First-principles data

compound & space group & system & method & conduction band minimum below the vacuum level [eV] & experimental value \\
\hline
WMoS4 & - & sheet & r²SCAN-L & 4.2 & - \\
γ′-GaSe & - & ultrathin sheet, 1 layer & HSE12s & 3.5 & GaSe (phase not stated): electron affinity 3.35 eV \\
tetragonal BeCd₃Te₄ & I4̄2m & (100) facet, 9.4 Å film & r2SCAN & 4.7 & - \\
scheelite-type CaMoO₄ & - & (001) facet, 8.5 Å film & HSE06 & 3.7 & - \\